| crystal | space group | case | method | remark | result |
|---|---|---|---|---|---|
| TiNbPd4 intermetallic | Cmmm | - | HSE06 | doubtful: the cell and its end members may not have kept one structure | energy of mixing from NbPd2 and TiPd2 in the I4/mmm structure -18.21 meV/atom |
| AgMnO2 | C2/m | - | MS-PBEl | not the ground state | volume 13 Å³ per atom |
| Ti2ZnGa3 intermetallic | R-3m | at the lattice parameters of Zr2ZnGa3 | HSE12s+SOC | - | density of states within about 0.2 eV of the Fermi level 0.474 states/eV per atom |
| In4Sn intermetallic | C2/m | +0.75% biaxial strain parallel to (001) | r2SCAN | - | volume 27 Å³ per atom |